First-principles data

crystal & symmetry & system & lab value & theory & remark & E_surf [J/m^2] \\
\hline
monoclinic rubidium titanium selenide (RbTiSe2) & C2/c & (001) slab, 5.5 Å thick film & - & HSE06 & - & 0.5 \\
RhSn2 & Fm-3m & (110) surface, 11.2 Å film & - & MACE-MPA-0 (machine-learned potential) & - & 0.8 \\
rhombohedral CdInPS(11-20) surface & R3m & 6.2 Å thick film & - & AM05 & - & 0.5 \\
tetragonal palladium telluride (Pd2Te) & I4/mmm & (001) slab, 12.3 Å thick film & - & r²SCAN+rVV10 & - & 1.5 \\
orthorhombic ZnSe (zinc selenide) & Pmmn & (010) slab, 18.4 Å thick film & ZnSe (F-43m): surface energy 0.6 J/m² ((110) face, fracture energy, fracture experiments) & r2SCAN & - & 0.2 \\
Sc2Te3 & Fddd & (001) surface, 12.2 Å film & - & r2SCAN & - & 0.4 \\
CsSnBi & P63mc & (11-20) surface, 9.2 Å film & - & LAK & doubtful: it includes the strain energy of another functional's geometry & 0.3 \\
monoclinic Au3InAl intermetallic & P21/m & (010) slab, 4.3 Å thick film & - & LDA & doubtful: it includes the strain energy of another functional's geometry & 1.2 \\